DFT results

| compound | system | theory | remark | result |
|---|---|---|---|---|
| amorphous In-Ga oxide (In:Ga = 3:1) | 54 In atoms, defect-free, quenched sample 8 | r2SCAN with semicore states | such values missed their lab check, which had only other elements; a learned potential made the glass | mean absolute C_Q(¹¹⁵In) (all sites) 208 MHz; mean absolute ¹¹⁵In C_Q of the 18 InO5 sites 227 MHz; mean absolute ¹¹⁵In C_Q of the 33 InO6 sites 198 MHz |
| amorphous mixed oxide of indium, gallium and zinc in the atomic proportions 2:1:2 | 28 In atoms, pristine, quenched model 5 | r2SCAN with semicore states | such values missed their lab check, which had only other elements; a learned potential made the glass | mean absolute C_Q(¹¹⁵In) (all sites) 208 MHz; mean absolute ¹¹⁵In C_Q of the 17 InO5 sites 233 MHz; mean absolute ¹¹⁵In C_Q of the 9 InO6 sites 175 MHz |
| amorphous InGaZnO4 quenched at 3 K/ps | 24 In atoms, pristine, quenched model 6 | LAK on r2SCAN geometries | such values missed their lab check, which had only other elements; a learned potential made the glass | mean absolute C_Q(¹¹⁵In) (all sites) 191 MHz; mean absolute ¹¹⁵In C_Q of the 13 InO5 sites 205 MHz; mean absolute ¹¹⁵In C_Q of the 10 InO6 sites 174 MHz |
| amorphous indium-zinc oxide (2:1 In:Zn) | no defects | DFT (r2SCAN) | such values missed their lab check, which had only other elements; a learned potential made the glass | mean absolute ¹¹⁵In quadrupolar coupling constant C_Q averaged over 8 quenched samples 197 MHz; lowest per-sample mean magnitude of the ¹¹⁵In nuclear quadrupole coupling constant C_Q across 8 quenched samples 184 MHz; ¹¹⁵In NMR quadrupolar coupling C_Q (mean absolute value, maximum over 8 melt-quench models) 221 MHz; 1σ dispersion of the mean absolute C_Q(¹¹⁵In) over 8 quenched samples 12 MHz |